Simulation summary

Q: What does hybrid DFT (HSE06) give for Cd3SnSe4 in Pm-3m?
A: The calculated band gap is 0.0 eV.